(0001)-oriented hexagonal La$_2$O$_3$ with a hydroxylated surface carrying 10.0 OH sites per nm², surface O atom (bonded to H and 2 La; accepting an H bond from O; 0.2 Å above the adsorbate-free surface's top heavy atom) beside the adsorbed product of the step O-Ta(NMe2)4* + H2O → O-Ta(NMe2)3(OH)* + HNMe2 (earlier: Ta(NMe2)5 binds at O-H and loses NMe2 as HNMe2), surface coverage 0.83 nm⁻²; r2SCAN ΔSCF on r2SCAN+rVV10 geometries (remark: its lab check passed, but had no case like this; one of several forms of this termination; the surface is metastable, as it has a lower form; the substrate's O line converged slowly; the product may have lower forms); ΔBE_initial(O 1s) vs. substrate peak 1.00 eV
α-cristobalite SiO$_2$(101) surface with 4.9 single silanol groups per nm², O atom (in C3H9O5Si; bonded to O and C) of the adsorbed product of the step O-SiMe(OMe)2* + O3 → O-Si(OMe)2(OOOMe)* (earlier: SiMe(OMe)3 binds at O-H and loses OMe as MeOH), surface coverage 0.61 nm⁻²; r2SCAN ΔSCF on r2SCAN+rVV10 geometries (remark: its lab check passed, but had no case like this; the product may have lower forms); ΔBE_initial(O 1s) vs. substrate peak 2.13 eV